DFT results

PBE+D3(BJ) predicts that neutral oxygen in an interstitial position in epsilon-InSe (32-atom cell, In-rich) has a formation energy E$_{f}$ of -1.7 eV.
SevenNet-l3i5 (machine-learned potential) predicts that neutral antisite indium on the arsenic sublattice in tetragonal As1 In2 P1 [P$\bar{4}$m2] (32-atom cell, from the pure elements) has a formation energy E$_{f}$ of 1.6 eV.